Simulation summary

RPBE ΔSCF on r2SCAN+rVV10 geometries predicts that a surface Ir atom (bonded to 9 Ir, and to C and Co of the adsorbate; 0.1 Å above the adsorbate-free surface's top heavy atom) beside intact adsorbed CoCp2 on clean Ir(111) (adsorbate coverage of 0.98 per nm²) (remark: its lab check passed, but had no case like this; partly dissociated, with a bond stretched by over 18%; may be in another magnetic state) has a core-level Ir 4f7/2 binding energy (from the Fermi level, calibrated to one measured line) of 60.45 eV and a core-level Ir 4f7/2 binding-energy shift (relative to the substrate's own line) of -0.36 eV.